Calculated properties

According to HSE06 hybrid DFT, PbInNpBr₆ (P3̄1c) has a theoretical bandgap of 3.5 eV.

According to r2SCAN meta-GGA, Zr3Pd2PtAl3 (P-62m) has a theoretical bandgap of 0.0 eV.